Within r2SCAN+rVV10, anatase TiO2(101), fluorinated (5.2 terminal + 5.2 bridging F nm⁻²), with 2.6 O nm⁻² each exchanged for 2 F (1.16 nm² surface cell) (remark: a rebuilt layer, which a real surface needn't reach; from a provisional projection) is found to have a mean ICOHP of the intact back bonds to F before the modification (lifted surface Ti bonded to 3 F of the added atoms) of -3.33 eV and a mean ICOHP of the intact back bonds to F after the modification (lifted surface Ti bonded to 3 F of the added atoms) of -1.93 eV.